Simulation summary

Calculations on a surface Hf atom (bonded to 6 O, and to Br of the adsorbate; 1.9 Å below the adsorbate-free surface's top heavy atom) beside intact adsorbed Br2 on hydroxylated m-HfO2(-111) slab with 2.3 singly coordinated and 2.3 bridge-bonded OH groups per nm² of surface (θ = 0.76 nm⁻²) with PBEsol ΔSCF on r²SCAN+rVV10 geometries (remark: its lab check passed, but had no case like this; its calibration, in a metal, may not carry over; less sure for a transition metal in a compound) yield a core-level Hf 4f7/2 binding energy (from the vacuum level of the adsorbate-free surface, calibrated to one measured line) of 21.11 eV.